Calculated properties

Formula  System  Method  Remark  Electron energy at which the ionization cross section peaks [eV]
gaseous GeCl2(NH2)2  name: diaminodichlorogermane  binary-encounter-Bethe (BEB) theory on G0W0 levels//ωB97X-D3(BJ)  not checked against measurements  71
gaseous CH2FCH2  name: 2-fluoroethyl radical  binary-encounter-Bethe (BEB) theory on G0W0 levels//ωB97X-D3(BJ)  not checked against measurements  88
gaseous Al(NMe2)3  name: tris(dimethylamido)aluminium  binary-encounter-Bethe (BEB) theory on G0W0 levels//ωB97X-D3(BJ)  not checked against measurements  72
gaseous As2H4  name: diarsane  binary-encounter-Bethe (BEB) theory on G0W0 levels//ωB97X-D3(BJ)  not checked against measurements  54
gaseous BCl2(AsH3)  name: (arsine)dichloroboron  binary-encounter-Bethe (BEB) theory on G0W0 levels//ωB97X-D3(BJ)  not checked against measurements  62
gaseous BH(NH2)2  name: diaminoborane  binary-encounter-Bethe (BEB) theory on G0W0 levels//ωB97X-D3(BJ)  not checked against measurements  76
gaseous MgCl(OSiMe3)  name: chloro(trimethylsiloxo)magnesium  binary-encounter-Bethe (BEB) theory on G0W0 levels//ωB97X-D3(BJ)  not checked against measurements  69
gaseous SiF3(OSiH3)  name: trifluoro(siloxy)silane  binary-encounter-Bethe (BEB) theory on G0W0 levels//ωB97X-D3(BJ)  not checked against measurements  96